First-principles data

PET-OMat-S (machine-learned potential) gives IrCo [P6₃/mmc, no. 194] (+1.2% biaxial strain in the (0001) plane) (remark: not the ground state) an atomic volume of 13.2 Å^3/atom.
r2SCAN meta-GGA gives rutile titania [P4₂/mnm, no. 136] an average ε_∞ of 6.997, a zero-frequency electronic refractive index (directional average) of 2.645 and a birefringence Δn (n_e − n_o) of 0.229. Measurements on it find an electronic permittivity of 7.37 (rutile, weighted mean over directions), a refractive index of 2.903 (rutile, at 589 nm, higher of two principal indices) and a size of the birefringence of 0.287 (rutile, visible).
DFT-LDA predicts that FeCo₂NiSi₈ [P4/mmm, no. 123] (at 4 GPa) has an atomic volume of 12.2 Å^3/atom.
GGA-PBEsol predicts that half-Heusler TiCoAs (+4.5% shear strain between [001] and [110]) (remark: without LO-TO splitting) has a highest phonon wavenumber at q = 0 (without LO–TO splitting) of 304 1/cm.
GGA-PBE gives hcp magnesium metal (at 0.5 GPa) (remark: doubtful) a Fermi velocity averaged over the Fermi surface of 9.221 10⁵ m/s.
MACE-MPA-0 (machine-learned potential) gives ordered Sr₀.₅Ca₀.₅S₀.₅Te₀.₅ [R3m, no. 160] (+1% uniaxial strain along [0001]) an atomic volume of 30.3 Å^3/atom.
PET-OMat-S (machine-learned potential) gives CoNiZnSn [P4mm] (-2.4% biaxial strain in the (001) plane) an atomic volume of 13.7 Å^3/atom.
r2SCAN meta-GGA predicts that AlB2-type yttrium disilicide has a mean density of states in a window of roughly ±0.2 eV centred on E_F of 0.551 states/eV per atom.
r2SCAN meta-GGA gives GaAl5Sb6 [P3m1] a calculated lowest direct band-gap energy E_dir of 1.046 eV.
GGA-PBEsol predicts that ordered Mg₀.₂₅Hg₀.₇₅ [Pm-3m, no. 221] has a mean density of states in a window of roughly ±0.2 eV centred on E_F of 0.339 states/eV per atom and a Fermi velocity averaged over the Fermi surface of 11.67 10⁵ m/s.
rVV10 predicts that MoNbS₃Se [Pm, no. 6] has an atomic volume of 19.8 Å^3/atom.
GGA-PBEsol gives Fe₃NiB₄ [Imm2, no. 44] (+2.4% biaxial strain in the (010) plane) a length of lattice vector a of 2.982 Å, a cell length b of 2.843 Å, a lattice constant c of 15.02 Å, a ρ_calc of 7.031 g/cm³, a mean NN distance of 1.969 Å and a distance from nickel to the closest atom in its first coordination shell of 2.123 Å.
DFT-LDA predicts that CdZrO₂Br₂ [P4mm, no. 99] has a calculated electronic band gap of 1.29 eV.
GGA-PBEsol gives Sr2ZrSnO6 [P4/mmm] a formation energy per atom of -2.83 eV/atom.
PBE0@PBE gives an atomically thin sheet of HfSn₃Se₆S₂ (-0.75% biaxial strain in its plane) a calculated electronic band gap of 1.60 eV.
r²SCAN+D3(BJ) gives PbSn₅C₆ [P3m1, no. 156] a harmonic average of the effective mass of holes over crystal directions of 0.171 mₑ.